harmonic transition-state theory on rev-vdW-DF2 predicts that the reaction Al(iPr-amd)I* → Al(iPr-amd)* + I* on Al/Co-terminated CoAl(110) (iPr-amd: N,N'-diisopropylacetamidinate) (remark: this method missed its lab check on barriers; a bond is so stretched that an adsorbate may be little more than its pieces) has a log10(k1/s⁻¹), forward step, T = 200 °C of 8.3, a log10(k1/s⁻¹), forward step, T = 300 °C of 9.0 and a log10(k1/s⁻¹), forward step, T = 400 °C of 9.6.

r²SCAN ΔSCF gives a Bi_Si-B_Si pair in diamond cubic Si [Fd3̄m] (charge 0, atom: Bi with 1 B at 2.40 Å and 3 Si at 2.64 Å, part of the defect) (remark: such values missed their lab check, which had only other elements; one k-point can split like atoms by about 0.3 eV; the frozen core may make Bi's shifts too large) a Bi 4f BE shift referenced to the bismuth-on-silicon defect with charge +1 of -0.40 eV, an initial-state Bi 4f binding-energy shift with respect to the Bi_Si defect with charge +1 of -0.41 eV and a Bi 4f XPS shift due to final-state effects (referenced to bismuth substituting for silicon in the +1 charge state) of 0.01 eV.

CCSD(T)//ωB97X-D3(BJ) predicts that the gas-phase dissociation BF → B + F (remark: not checked against measurements) has a BDE at 0 K of 7.76 eV.

rev-vdW-DF2 gives BH3 adsorbed on TiN(111), with a full layer of NH in the places of the next N (coverage 1.08 per nm², intact) (remark: not checked against measurements; an idealized termination; counts from the monomer, though the vapour can be largely dimers; a bond of the surface opens) an E_slab+ads − E_slab − E_ads,free of -1.31 eV.

LAK on r²SCAN geometries predicts that an In atom (bonded to 5 O; 3.89 Å from the defect) at an O vacancy holding two H (charge 0; as two H on metals; the missing O was bonded to 2 In, 1 Ga and 1 Zn; nearest metals In at 1.6 Å, Ga at 1.8 Å, Zn at 2.7 Å, In at 3.3 Å and Ga at 3.8 Å) in amorphous phase of In-Ga-Zn-O with 1:3:2 cation stoichiometry (remark: such values missed their lab check, which had only other elements; a learned potential made the glass; the structure isn't a minimum in HSE06; includes a lasting rearrangement of the glass) has a ¹¹⁵In quadrupole coupling C_Q (eQV_zz/h) of 267 MHz.

r²SCAN-D4//ωB97X-D3(BJ) predicts that the gas-phase dissociative ionization e⁻ + GeBr2 → GeBr + Br⁺ + 2 e⁻ (remark: not checked against measurements) has a 0 K thermochemical limit for the reaction of 15.33 eV.

DFT (r2SCAN) gives an O atom (of a hydroxyl; neighbours Zn at 1.99 Å (which has 4 O), In at 2.13 Å (5 O), Zn at 2.41 Å (5 O); H at 1.000 Å; 1.0 Å from the defect) at interstitial H (charge +1; as a hydroxyl; nearest metals Zn at 2.4 Å, Zn at 2.4 Å, In at 2.6 Å, Zn at 2.8 Å and Zn at 2.9 Å) in amorphous In-Ga-Zn oxide (In:Ga:Zn = 3:1:1) (remark: not checked against measurements; a learned potential made the glass; without the cell's charged background, about 0.2 eV higher per unit of positive charge; with the core hole its sign may differ) an initial-state chemical shift of the O 1s binding energy from its mean in the defect-free film of 0.86 eV and an initial-state O 1s core-level binding energy shift relative to the same atom in the defect-free structure of 0.94 eV.

harmonic transition-state theory on rev-vdW-DF2 predicts that the reaction TaCp2* → Ta(Cp)* + (Cp)* on Si-terminated TaSi2(10-12) (remark: this method missed its lab check on barriers; the surface itself rearranges; the barrier may be far too high, as the path may not begin at the reactant's lowest pose) has a log10(k1/s⁻¹), forward step, T = 200 °C of 9.0, a log10(k1/s⁻¹), forward step, T = 300 °C of 9.7, a log10(k1/s⁻¹), forward step, T = 400 °C of 10.2 and a log10 of the reverse rate coefficient in s⁻¹ per surface site at 300 °C, for unit coverages of the reacting species of -0.5.

DFT (r2SCAN) gives an In_Mg center in tetragonal F₂Mg a Bader charge of the In atom in charge state +1 of 2.23 e, a Bader charge of the In atom in charge state 0 of 1.66 e and a Bader charge of the In atom in charge state -1 of 0.98 e.

hybrid DFT (HSE06) gives B on Ga's site next to B on Ga's site in wurtzite GaN [P63mc] (charge +1, spin 1/2, about C1 symmetry) a total spin population on the B atoms of -0.01 electrons, a total spin population on the Ga atoms of 0.00 electrons and a total spin population on the N atoms of 1.01 electrons.

LAK + Boltzmann transport predicts that hexagonal close-packed ruthenium (101̄0) with 7.6 × 10¹⁸ oxygen atoms per m², deposited randomly and annealed (mean of 2 samples, cut with its top layer 0.78 Å above the next, 92 Å² surface cell) (remark: the same calculation in r2SCAN missed its lab check; the samples are probably one ordered structure) has a surface diffuseness 1 − p (0 = fully specular) of 0.797, an excess resistivity × film thickness per surface, thick-film limit, mean over current directions of 5.39 μΩ cm nm, a Δρ·d per surface, thick-film limit, I ∥ [12̄10] of 7.05 μΩ cm nm and a Δρ·d per surface, thick-film limit, I ∥ [0001] of 3.72 μΩ cm nm.

optB88-vdW//rev-vdW-DF2 gives H transfer from adsorbed SiH₂OC(CH₃)(CHC(CH₃)(O)) to the Si-terminated (011) surface of MnP-type RhSi (lattice constants b < a < c) to form SiHOC(CH₃)(CHC(CH₃)(O))* and H* (remark: the same calculation in rev-vdW-DF2 missed its lab check) a forward barrier Ea,fwd, referenced to the adsorbed reactant of 0.26 eV.